First-principles data

Al2Rh3Mg (P-3m1); r²SCAN; volume per atom 13.6 Å³/atom
MgSiN2 (Pmc21); r²SCAN; volume per atom 10.6 Å³/atom